First-principles data

Ba2GaO3Br (P4/nmm) was studied in r2SCAN+D3(BJ), where its minimum optical phonon frequency ω_min at the Γ point (imaginary modes negative) equals 37.46 1/cm, its average high-frequency dielectric constant equals 4.034, its isotropically averaged refractive index n(λ → ∞) equals 2.009 and its linear birefringence (e-ray index minus o-ray index) equals -0.058.

Within SevenNet-0 (machine-learned potential), GdRhH6 (R-3m) is found to have a minimum optical phonon frequency ω_min at the Γ point (imaginary modes negative) of -75.10 1/cm.

Mg2AlNbO6 (Fm-3m) was studied in SevenNet-0 (machine-learned potential), where its minimum optical phonon frequency ω_min at the Γ point (imaginary modes negative) equals -315.8 1/cm.

Within MACE-MPA-0 (machine-learned potential), VPd2Pt (P4/mmm) is found to have a minimum optical phonon frequency ω_min at the Γ point (imaginary modes negative) of 114.3 1/cm.

LaNi2P2 (I4/mmm) was studied in BEEF-vdW, where its minimum optical phonon frequency ω_min at the Γ point (imaginary modes negative) equals 96.79 1/cm.

Within DFT (PBEsol), ordered Hg0.5Mg0.5Se (P3m1) is found to have a minimum optical phonon frequency ω_min at the Γ point (imaginary modes negative) of 20.24 1/cm.

PdAl2 (Fm-3m) (+3.6% biaxial strain in the (001) plane) was studied in DFT-LDA, where its minimum optical phonon frequency ω_min at the Γ point (imaginary modes negative) equals 226.5 1/cm.

Within PET-OMAD-S (machine-learned potential), Cu2CdGeS4 (I-42m) is found to have a minimum optical phonon frequency ω_min at the Γ point (imaginary modes negative) of 61.12 1/cm, an average lattice thermal conductivity at room temperature of 5.190 W/(m K), a lattice thermal conductivity perpendicular to the c axis at room temperature of 5.580 W/(m K), a κL along the c axis at room temperature of 4.409 W/(m K) and an isotopically pure lattice thermal conductivity κ_pure at room temperature, averaged over x, y and z of 5.290 W/(m K).

Within r2SCAN meta-GGA, NiB4 (R-3m) (+2% biaxial strain parallel to (0001)) is found to have a minimum optical phonon frequency ω_min at the Γ point (imaginary modes negative) of 271.9 1/cm.

Within r2SCAN meta-GGA, WCoPt (Imm2) (uniaxial [010] strain of +2%) is found to have a minimum optical phonon frequency ω_min at the Γ point (imaginary modes negative) of 116.7 1/cm.

Cu2GaBS4 (I-4) was studied in HSE06 hybrid DFT, where its minimum optical phonon frequency ω_min at the Γ point (imaginary modes negative) equals 84.14 1/cm.

Mg2BrI3 (Pm) was studied in HSE06+D3, where its minimum optical phonon frequency ω_min at the Γ point (imaginary modes negative) equals 64.07 1/cm.